Calculated properties

Crystal; Symmetry; Functional; Calculated minimum vertical band gap [eV]
KNaLi2S2; P4mm, no. 99; DD-RSH-CAM; 4.662